Simulation summary

Calculations on orthorhombic Cs3NaTe4 [Immm] (-0.8% [001] uniaxial strain) with hybrid DFT (HSE06) yield a d_max from Cs to its first coordination shell of 4.425 angstrom and an average transverse strain of 0.256 %. With DFT (r2SCAN), we obtain for Cs4Ca4AsPSb2 [Aem2] (at 1.5 GPa) a d_max from Cs to its first coordination shell of 4.646 angstrom and a relative volume change of -6.341 %.